DFT results

At the r²SCAN level, the F dopant at the O site of amorphous In-Zn-O with cation ratio In:Zn = 5:1 (at an O site with original In–O bond lengths of 2.04, 2.11 and 2.15 Å) (remark: a learned potential made the glass; not checked against measurements; one site in one model; in a larger cell the conduction band may take its electrons; includes a lasting rearrangement of the glass) shows a trap depth Ec − Et (−/+) of -1.95 eV. According to HSE, the O-site Cl dopant in a-InGaZnO4 (oxygen position formerly bound to gallium (1.83 Å) and zinc (1.93, 1.96 Å), electron chemical potential at the CBM, atomic references ½Cl2 and ½O2) (remark: a learned potential made the glass; not checked against measurements; one site in one model) has a defect formation energy, q = +1 of 1.01 eV. According to r2SCAN+rVV10, an antiparallel bilayer of PtS2 with its upper layer shifted 5/12 of the cell's long diagonal from AbC CbA stacking (at -2% biaxial strain, sites lettered from the bottom, anions in capitals, AbC AcB is at 1/3) (remark: not checked against measurements) has a total energy relative to the AbC AcB stacking of 11.21 meV per unit cell, a vdW gap d_vdW (atomic plane to atomic plane) of 3.068 Å and an out-of-plane potential difference (top minus bottom, in vacuum) of 55.3 mV. According to GGA-PBEsol, a random distribution of zirconium vacancies in zirconium nitride [No. 225] (concentration 24% on the zirconium sublattice, 12.0 per 100 sites overall) has a d_min(Zr–Zr) of 2.94 Å, a minimum interatomic distance r_min for Zr-N pairs of 1.92 Å and a d_min(N–N) of 2.53 Å. According to DD-PBE0, O-vacancy defect in a-In-Ga-Zn-O of metal composition In:Ga:Zn = 2:1:2 (atomic) (161-atom supercell, sample 4, EF at the CBM, referenced to ½O2) (remark: a learned potential made the glass; not checked against measurements) has an E_form (q = 0, most stable site) of 2.19 eV. According to binary-encounter-Bethe (BEB) theory on Hartree-Fock orbitals with an ωB97M-V threshold, gaseous TiF4(C2H4) (name: (ethylene)tetrafluorotitanium) (remark: not checked against measurements; Hartree-Fock's electronic state may differ from DFT's) has a Maxwellian EII rate coefficient at kT_e = 2 eV of 6.8e-17 m³/s, a Maxwellian EII rate coefficient at kT_e = 3 eV of 7.4e-16 m³/s, a Maxwellian EII rate coefficient at kT_e = 5 eV of 6.7e-15 m³/s and a Maxwellian EII rate coefficient at kT_e = 10 eV of 4.8e-14 m³/s. At the HSE06-D3(BJ)//r2SCAN+rVV10 level, a full inhibitor layer of butanethiol (bound by BuSH + NH2* → C4H9S* + NH3) on NH2-covered SiO2(101) in the α-cristobalite phase with an areal density of 4.9 NH2/nm² (supercell area 1.63 nm², surface density 4.9 molecules per nm²) (remark: r2SCAN+rVV10 missed its lab check on layers' densities and losses; the slab has a lower form; this layer may not form) shows a mean reaction energy per molecule of -0.32 eV and an energy change on re-adsorption of the most loosely bound inhibitor molecule of -0.37 eV. According to rev-vdW-DF2//r2SCAN+rVV10, AlMe2Cl adsorbed on fluorinated bixbyite In2O3(111), with 3.4 bridging F per nm² (coverage 0.56 per nm², reacted: split into AlC2H6 (on F and O) and Cl (on In), 1 Al-Cl bond opened) (remark: not checked against measurements; counts from the monomer, though the vapour can be largely dimers; other products may be lower) has an adsorption energy with surface reaction, referenced to the gas-phase molecule (exothermic negative) of -2.15 eV.